Q: What does HSE06 on r2SCAN+rVV10 geometries give for Al-substituted ZnO in the rocksalt structure (cation-site occupancy: 4.17% Al, 2.08% compensating vacancies) (unstressed, disorder represented by a single Zn45Al2O48 quasirandom cell) (remark: not checked against measurements)?
A: The E_VBM − E_VBM(wurtzite), aligned at the anions is -0.30 eV and the conduction band minimum relative to that of the wurtzite phase, anion-aligned is 0.27 eV.

Task: estimate the HSE06 on r2SCAN+rVV10 geometries result for layered hexagonal AlN alloyed with Li and Ti (8.33% and 16.7% of the cation sublattice, respectively), flat layers imposed (unstressed, disorder represented by a single Al36Ti8Li4N48 quasirandom cell) (remark: not checked against measurements).
Answer: E_VBM − E_VBM(wurtzite), aligned at the anions -0.01 eV and conduction band minimum relative to that of the wurtzite phase, anion-aligned -0.11 eV